DFT results

Within DFT-r2SCAN, the (001) facet of europium digermanide (Cmmm) (2 Ge termination above Eu) is found to have a work function Φ of 4.8 eV.
Within DFT-r2SCAN, the (110) surface of YRu4B4 (I41/acd) (ending in Y over RuB) is found to have a work function Φ of 3.6 eV.